Computed values

[PET-MAD-S 1.6 (machine-learned potential)] cubic La₂Au₆In (Fm3̄m): formation energy from the elements = -0.60 eV per atom
[DFT-r2SCAN] trigonal Sn₃SeTe₂ (P3̄m1), ordering with P3̄m1 symmetry, 17% of pairs unlike: average volume per atom = 30.5 Å³/atom